DFT results

Cu₈ZnCoTa₆O₂₄ (R3, No. 146), temperature: 300 | Boltzmann equation in r²SCAN+U (remark: without scattering by spins) | r2SCAN+U direction-averaged lattice thermal conductivity κ_L at room temperature 2.95 W/(m K) | lattice thermal conductivity along the least conductive direction at room temperature (BTE, r2SCAN+U) 2.82 W/(m K) | lattice thermal conductivity anisotropy κ_max/κ_min at room temperature (r2SCAN+U, BTE) 1.14
triclinic perovskite BiNiO₃, temperature: 300 | Boltzmann equation in r²SCAN+U (remark: without scattering by spins) | r2SCAN+U direction-averaged lattice thermal conductivity κ_L at room temperature 3.21 W/(m K) | lattice thermal conductivity along the least conductive direction at room temperature (BTE, r2SCAN+U) 2.64 W/(m K) | lattice thermal conductivity anisotropy κ_max/κ_min at room temperature (r2SCAN+U, BTE) 1.48
V₂SiO₄ (Fd3̄m, No. 227), temperature: 300 | Boltzmann equation in r²SCAN+U (remark: without scattering by spins) | r2SCAN+U direction-averaged lattice thermal conductivity κ_L at room temperature 35.5 W/(m K) | lattice thermal conductivity along the least conductive direction at room temperature (BTE, r2SCAN+U) 35.47 W/(m K) | lattice thermal conductivity anisotropy κ_max/κ_min at room temperature (r2SCAN+U, BTE) 1.00
delafossite CuGaO2 (R-3m), temperature: 300 | Boltzmann equation in r²SCAN+U | r2SCAN+U direction-averaged lattice thermal conductivity κ_L at room temperature 29.0 W/(m K) | lattice thermal conductivity along the least conductive direction at room temperature (BTE, r2SCAN+U) 23.45 W/(m K) | lattice thermal conductivity anisotropy κ_max/κ_min at room temperature (r2SCAN+U, BTE) 1.70 | mean relative phonon linewidth at room temperature (BTE, r2SCAN+U) 1.90 % | wave-like tunneling fraction of the lattice thermal conductivity at room temperature from the Boltzmann transport equation with r2SCAN+U 1.00 %